Computed values

Calculations on V_O + 2 F near the amorphous SiO2/amorphous InGaZnO4 interface, model 2 (1.3 Å into the amorphous InGaZnO4 from interface 2) with HSE06 (remark: one site in one model; a lower structure may be missing; not checked against measurements) yield an Eb relative to 2 free F atoms (positive if bound), EF at the VBM of a-InGaZnO4 of 4.01 eV, a total detachment energy of 2 F to free atoms, Fermi level at midgap of amorphous InGaZnO4 of 6.64 eV and a binding energy of 2 F relative to free atoms (positive = bound), with the Fermi level at the conduction band minimum of amorphous InGaZnO4 of 9.26 eV.
Calculations on a Ga atom (with a share of the trapped electrons; neighbours O at 1.91, 1.98, 2.05 and 2.27 Å; nearest metal Ga at 2.56 Å; 1.57 Å from the defect) at an O vacancy (charge 0; the missing O was bonded to 2 Ga and 1 Zn; nearest metals Ga at 1.6 Å, Ga at 1.6 Å, Zn at 2.9 Å, Zn at 3.4 Å and Zn at 3.4 Å) in amorphous ternary oxide containing gallium and zinc in a mole ratio of 1 to 2 with r2SCAN (remark: not checked against measurements; a learned potential made the glass; includes a lasting rearrangement of the glass; with the core hole its sign may differ) yield an initial-state ΔBE(Ga 1s) vs. the Ga mean in the defect-free film of 0.55 eV and a change in the atom's initial-state Ga 1s binding energy on introducing the defect of 0.14 eV.
With ωB97X-D3(BJ), we obtain for SnCl4 + Si2H6 → Sn(SiH3)Cl3 + SiH3Cl (silylation, gas phase) a Sn-Si distance (new bond, first product) of 2.53 angstrom, a Mayer bond order between the newly bonded Sn and Si atoms in the first product of 0.89, a Hirshfeld charge q(Sn) in the first product of 0.44 e, a newly formed Si–Cl bond distance in product 2 of 2.05 angstrom, a Si-Cl Mayer BO (bond formed, product 2) of 1.13 and a Hirshfeld charge on Si in the second product of 0.34 e.
With HSE06, we obtain for Fe on S's site in free-standing monolayer 2H-MoS2 (remark: such sites, shapes and spins missed their lab check) a net magnetic moment from spin at q = +1 of 3 Bohr magnetons, a minimum Fe–Mo distance for defect charge +1 of 2.63 angstrom, a Bader net charge on iron in charge state +1 of 0.53 e, a minimum Fe–Mo distance for defect charge 0 of 2.60 angstrom, a Bader net charge on iron in charge state 0 of 0.54 e and a net magnetic moment from spin at q = -1 of 5 Bohr magnetons.